Computed values

revPBE+D3(BJ) predicts that neutral Zn<sub>Te</sub> in Zn<sub>2</sub>TeSe [P-4m2, #115] (pure-element reservoirs, 32-atom supercell) (remark: doubtful: it includes the strain energy of another functional's geometry) has a ΔE<sub>f</sub> of 2.70 eV.
GGA-PBEsol predicts that a neutral Ge vacancy (site 3 of 7) in SnGe7 [P3m1] (32-atom cell, Sn-rich) has a ΔE<sub>f</sub> of 2.26 eV.